Computed values

1. CuYP2 (Fmm2, #42): r2SCAN meta-GGA avg. Im ε_inter for λ from 800 to 2500 nm 10
2. PbTlBr3 (R3c, #161): r2SCAN+rVV10 Br 4p orbital occupancy per atom 5.4, band center ε_4p − E_VBM of occupied Br states -1.88 eV
3. LaAgIn2 (I4/mmm): r2SCAN meta-GGA g(EF) 0.44 per eV per atom
4. Au2IrSc5 (Pbam, #55): r2SCAN meta-GGA Sc 3d orbital occupancy per atom 1.9, occupied Sc 3d band center relative to the Fermi level -1.95 eV, Ir 5d orbital occupancy per atom 8.1, occupied Ir 5d band center relative to the Fermi level -3.03 eV, Au 5d orbital occupancy per atom 9.5, occupied Au 5d band center relative to the Fermi level -5.23 eV
5. Ba6Pd2Zn (P-31m): r2SCAN meta-GGA magnetic moment at the Zn site 0.09 μB
6. Sn2KP2 (R-3m, #166): r2SCAN+rVV10 ε″ (interband, 0.5 eV) 0.00, ε″ (interband, 0.75 eV) 0.01, ε″ (interband, 1 eV) 2.6, ε″ (interband, 1.25 eV) 14, ε″ (interband, 1.5 eV) 6.9, ε″ (interband, 2 eV) 4.7
7. Ag5PtSc6 (Immm, #71): r2SCAN meta-GGA ⟨V_Bader⟩(Sc) 11.7 Å³, ⟨V_Bader⟩(Pt) 30.7 Å³, ⟨V_Bader⟩(Ag) 26.5 Å³
8. TaTiLa2N5 (Cmc21, #36): HSE06 hybrid DFT theoretical minimum direct band gap 1.36 eV, theoretical E_gap with SO coupling 1.00 eV, theoretical lowest direct energy gap with spin–orbit effects 1.36 eV
9. cadmium silicon diphosphide chalcopyrite: r2SCAN shifted to the HSE06 gap ordinary refractive index at 589 nm 3.38, refractive index along the c axis at 589 nm 3.35; vs observed: refractive index = 3.414 (at 632.8 nm, in the basal plane, 300 K), refractive index = 3.379 (at 632.8 nm, along c, 300 K)
10. C20H10N4O4 (Cmce): r2SCAN+rVV10 mean Bader charge on carbon atoms 0.44 e, mean Bader charge on hydrogen atoms 0.10 e, mean Bader charge on oxygen atoms -1.19 e, mean Bader charge on nitrogen atoms -1.28 e
11. Ru3CoY2Si4 (P-4m2, #115): r2SCAN meta-GGA plasma frequency 4.30 eV, RMS Fermi velocity 5.05 ×10⁵ m/s, bulk resistivity × electron mean free path 14.4 ×10⁻¹⁶ Ω m², ħω_p,min 3.93 eV, Drude plasma energy (maximum over directions) 4.96 eV, ρλ product along the best axis 12.4 ×10⁻¹⁶ Ω m²
12. indium orthophosphate (C2221, #20): r2SCAN meta-GGA minimum P–O interatomic distance 1.54 Å, minimum In–O interatomic distance 2.07 Å